Calculated properties

compound & symmetry & case & theory & result \\
\hline
BaRh$_{2}$Ga$_{5}$ & #12 & - & hybrid DFT (HSE06) & volume per atom 19.9 Å³/atom \\
(11-20)-oriented Mo$_{2}$CSi surface & #187 & d$_{slab}$ = 4.4 Å & DFT (r2SCAN) & work function 4.20 eV \\